Computed values

| Crystal | Space group | Method | Result |
|---|---|---|---|
| UFeGa5 | P4/mmm | optB88-vdW | net magnetic moment μ 0.00 μ_B/atom |
| alpha-Bi2SeO5 | No. 39 | HSE06+D3(BJ) | calculated band gap 4.13 eV |